{"compound": "GeSbTe3", "system": "S substituting for Te (next to 1 Ge and 2 Sb) in a sheet, 8.33% S", "method": "HISS", "remark": "doubtful", "WF [eV]": 5.41}
{"compound": "CsCNSe", "space_group": "Pnma", "system": "(010)-oriented surface, 15.9 Å thick layer", "method": "rSCAN", "remark": "doubtful: it includes the strain energy of another functional's geometry", "surface energy γ [J/m2]": 0.11}
{"compound": "CrMoAs2", "space_group": "Pmc21", "system": "(110)-oriented surface, 8.7 Å thick layer", "method": "GGA-PBEsol", "remark": "doubtful", "surface energy γ [J/m2]": 1.47}
{"compound": "Ba2SnPbOs2O12", "space_group": "C2", "method": "r²SCAN", "crystal density [g/cm^3]": 6.613, "nearest-neighbor distance averaged over all atoms [Å]": 2.011, "a-axis length [Å]": 12.23, "unit cell dimension b [Å]": 9.798, "cell length c [Å]": 5.425, "conventional-cell β [degrees]": 115.0}